Q: What does DFT (PBEsol) give for t-hafnium oxide (remark: doubtful: it includes the strain energy of another functional's geometry)?
A: The structural energy difference relative to the Pca21 form is 24.16 meV/atom.